Simulation summary

When (V_N + H) near the interface of polar-oriented GaN with overlying Si₃N₄ (interface 1 (Si₃N₄ on Ga-polar GaN(0001)), 3.9 Å into the GaN) is calculated with HISS (remark: one site in one model; a metastable level in HSE06; the same calculation in HSE06 missed its lab check), the ε(+1/0) − E_VBM, GaN is 2.27 eV. When Si on Ga's site with added H near the interface of Al2O3 on GaN(0001) (3.5 Å into the GaN from interface 1, the Ga face, (0001), of GaN against Al2O3) is calculated with HSE06 (remark: one site in one model; the passivant doesn't stay bonded at the defect; its depth differs with its charge; this method missed its lab check), the ε(+2/0) − E_VBM, GaN is 2.61 eV. We ran HISS on O_i near the SiO₂/GaN interface, both polar faces of GaN (0.8 Å into the amorphous SiO2 from interface 1, the Ga face, (0001), of GaN against SiO2, bonded to 2 Ga + 1 Si at charge +1, bonded to 1 Ga + 1 Si at charge -2) (remark: one site in one model; a metastable level in HSE06; the defect moves or rebonds away from this site; the same calculation in HSE06 missed its lab check) and found that its ε(0/-1) − E_VBM, GaN is 2.75 eV and its ε(-1/-2) − E_VBM, GaN is 2.43 eV. We ran HISS on interstitial H near the interface of Al2SiO5 on GaN(0001) (3.3 Å into the amorphous Al2SiO5 from interface 2, the N face, (000-1), of GaN against Al2SiO5, bonded to 1 O at charge +1, bonded to 2 Al at charge -1) (remark: one site in one model; a metastable level in HSE06; includes a wider rearrangement of the stack; not converged with the cell's size; the same calculation in HSE06 missed its lab check) and found that its ε(0/-1) − E_VBM, GaN is 1.09 eV.